{"formula": "NiGaSnSiO6", "sg": "R3", "xc": "PET-OMat-S (machine-learned potential)", "remark": "doubtful: the cell and its end members may not have kept one structure", "energy relative to the composition-weighted average of NiGaSi2O6 and NiGaSn2O6 in their R3 forms [meV/atom]": 46.02}